First-principles data

Crystal; Space group; Case; Method; Remark; E_surf [J/m^2]; experiment
InZnZr₂ (100); I4/mmm, no. 139; 8.7 Å slab; DFT (LDA); doubtful: it includes the strain energy of another functional's geometry; 1.7; -
K2NbCl6; P-3m1; (10-10) surface, 11.9 Å film; DFT (LDA); doubtful: it includes the strain energy of another functional's geometry; 0.2; -
LaPt4Zn2Al; R-3m; (10-10) surface, 3.7 Å film; hybrid DFT (HSE06); doubtful: it includes the strain energy of another functional's geometry; 1.3; -
Au3In2Bi; Cmcm; (010) surface, 7.7 Å film; SevenNet-l3i5 (machine-learned potential); -; 0.4; -
Zn₂HgMgTe₄ (112̄0); P3m1, no. 156; 6.6 Å slab; DFT (r2SCAN); -; 0.2; -
Ni3Sn-type AlLa₃ (0001); -; 10.7 Å slab; DFT (LDA); doubtful: it includes the strain energy of another functional's geometry; 1.0; -
BeZn2Te3; Imm2; (100) surface, 6.3 Å film; SevenNet-0 (machine-learned potential); -; 0.3; -
Bi₂ZrHf₃P₂ (112̄0); P3m1, no. 156; 9.5 Å slab; PET-OMAD-S (machine-learned potential); -; 1.5; -
AlInZr₂ (110); Pmmm, no. 47; 10.0 Å slab; hybrid DFT (HSE06); doubtful: it includes the strain energy of another functional's geometry; 1.5; -
TlYGeBr₆ (112̄0); P312, no. 149; 3.6 Å slab; PET-OMat-S (machine-learned potential); doubtful: the cell's symmetry or starting geometry may have kept it from a lower structure; 0.1; -
SrIrNiZn; R3m; (11-20) surface, 8.4 Å film; SevenNet-0 (machine-learned potential); -; 1.3; -
GaAuZr (001); Pnma, no. 62; 11.8 Å slab; N12; doubtful: it includes the strain energy of another functional's geometry; 2.1; -
PdNbTiHf (110); P4mm, no. 99; 4.6 Å slab; r²SCAN+D3(BJ)-ATM; -; 2.2; -
Al₃Ti₂ (100); I4/mmm, no. 139; 8.3 Å slab; optB86b-vdW; doubtful: it includes the strain energy of another functional's geometry; 1.7; -
In₃Sr₂ (100); Fdd2, no. 43; 11.3 Å slab; SOGGA; doubtful: it includes the strain energy of another functional's geometry; 0.8; -
Co₂P₂O₇ (010); P2₁/c, no. 14; 4.8 Å slab; DFT (r2SCAN); not the ground state; 0.8; -
MgSr₄Ba₅ (110); P4/mmm, no. 123; 12.3 Å slab; HISS; doubtful: it includes the strain energy of another functional's geometry; 0.3; -
Ba2Y2Bi2S; I4/mmm; (100) surface, 5.2 Å film; hybrid DFT (HSE06); doubtful: it includes the strain energy of another functional's geometry; 0.6; -
ZnAu₄Ge (010); Fddd, no. 70; 8.9 Å slab; hybrid DFT (HSE06); doubtful: it includes the strain energy of another functional's geometry; 0.8; -
Sr2Zn3O5; Immm; (010) surface, 4.2 Å film; HSE12s; doubtful: it includes the strain energy of another functional's geometry; 0.7; -
Ta (0001); P6₃/mmc, no. 194; 13.7 Å slab; r²SCAN+D3(BJ)+SOC; -; 4.1; Ta (bcc, Im-3m): mean surface energy = 2.9 J/m² (value for 0 K)
Ag₃Sc₂ (110); I4/mmm, no. 139; 4.9 Å slab; DFT (r2SCAN); -; 1.2; -
Ag₃Au₂La₃ (101̄0); P6̄2m, no. 189; 6.4 Å slab; r²SCAN+SOC; doubtful: it includes the strain energy of another functional's geometry; 1.1; -
monoclinic WMgO₄ (001); -; 9.9 Å slab; WC; doubtful: it includes the strain energy of another functional's geometry; 1.2; -
Al₂GaP₂Sb (010); Cm, no. 8; 8.0 Å slab; r²SCAN+SOC; -; 0.8; -
GaCuZr (010); Pnma, no. 62; 4.1 Å slab; r²SCAN+rVV10; -; 2.0; -
BiBO₃ (100); P2₁/c, no. 14; 12.4 Å slab; r²SCAN+D3(BJ); -; 0.4; -
Hf₃Co₂Si₄ (110); C2/m, no. 12; 14.2 Å slab; DFT (r2SCAN); -; 2.1; -
Au₃Pt (112̄0); P6̄m2, no. 187; 8.4 Å slab; EAM (force field); -; 0.7; -
Zn₂Rh₂Sr (100); I4/mmm, no. 139; 10.6 Å slab; MACE-MPA-0 (machine-learned potential); -; 1.0; -
Fe₅Si (101); P4/mmm, no. 123; 10.6 Å slab; hybrid DFT (HSE06); doubtful: it includes the strain energy of another functional's geometry; 1.9; -
GaNiTa (112̄0); P6̄m2, no. 187; 6.2 Å slab; optPBE-vdW; doubtful: it includes the strain energy of another functional's geometry; 2.1; -